Q: What does PET-OMat-S (machine-learned potential) give for orthorhombic Mn₃Sn₂ (No. 62)?
A: The volume per atom is 17.3 Å3/atom.

Task: estimate the DFT (PBEsol) result for orthorhombic Al₂TaNbO₈ (No. 30) (external pressure of 12 GPa).
Answer: volume per atom 9.6 Å3/atom

Q: What does DFT (PBEsol) give for monoclinic ZrO₂ (No. 14) (+4.5% [100]/[010] shear strain) (remark: doubtful)?
A: The m_h* (harmonic average over directions) is 2.867 mₑ.

Q: What does BEEF-vdW give for monoclinic BaMgAu₂Zn (No. 5)?
A: The density of states N(E) averaged over approximately E_F ± 0.4 eV is 0.462 states/eV per atom.

Task: estimate the hybrid DFT (HSE06) result for monoclinic RhSnTe (No. 14).
Answer: theoretical E_g 0.54 eV

Task: estimate the rev-vdW-DF2 result for trigonal Bi₂Se₃ (No. 164).
Answer: m_h* (harmonic average over directions) 0.282 mₑ, G_Hill 14.22 GPa, Young's modulus (Voigt–Reuss–Hill average) 37.04 GPa, C11 70.24 GPa and C12 25.26 GPa
Experimentally, Bi2Se3 (R-3m) has a hole mass of 0.25 m_e (1e+19 carriers per cm³, density-of-states, p-type, approximate) and a Young's modulus of 70 GPa (film, on c-plane sapphire, approximate, Berkovich nanoindentation).

Q: What does MACE-MPA-0 (machine-learned potential) give for SnPt3Te8 (P2/m)?
A: The ΔE vs. P3̄m1 order is 2.575 meV per atom.

Task: estimate the DFT (r2SCAN) result for Ca2Pt2Al (Immm) (-1.5% uniaxial strain along [001]).
Answer: cell length a 4.148 Å, b lattice parameter 5.714 Å, unit-cell edge length c 8.901 Å, volumetric mass density 7.828 g/cm³, mean NN distance 2.739 Å and d_min(Al–first shell) 2.527 Å